Computed values

r2SCAN gives Pb12O17 (space group P1) a K0 of 39 GPa.
r2SCAN predicts that Ag2 Ge13 O24 (space group P21/c) has a total magnetic moment per atom of 0.00 μB per atom.
r2SCAN gives a Be1 P4 Zn1(111) slab (space group P43) (remark: may be polar) a γ_surf of 0.96 J m-2.
r²SCAN+rVV10 predicts that Sb5Se5S2 (space group C2/m) has a calculated bandgap of 0.00 eV.